Within HSE06, La₂InSe₄Br in C2/m, No. 12 is found to have a calculated E_g (direct) of 1.16 eV.
Within HSEsol, Cs₃Cu₃Sb₂ in R3̄m, No. 166 is found to have a calculated E_g (direct) of 1.88 eV, a mass density of 5.11 g cm⁻³ and a decomposition energy (negative if stable) of 30 meV atom⁻¹.
LiI₇O₁₈ in P3, No. 143 was studied in HSE06, where its calculated E_g (direct) equals 3.65 eV and its calculated SOC-corrected band gap equals 3.54 eV.
Within HSE06, La₃Lu₅O₁₂ in Pm, No. 6 is found to have a calculated E_g (direct) of 6.21 eV.
Within r²SCAN, NaCu(CN)2 in C2/m is found to have a calculated E_g (direct) of 2.58 eV.
Within r2SCAN+rVV10, Ba₂Mn₃As₃F in P4/mmm, No. 123 is found to have a calculated E_g (direct) of 0.60 eV.
Within r2SCAN+U, AgMnF₃ in R3m, No. 160 is found to have a calculated E_g (direct) of 0.70 eV.
V₃O₅(OH) in Cm, No. 8 was studied in HSE06, where its calculated E_g (direct) equals 1.61 eV and its mass density equals 4.53 g cm⁻³.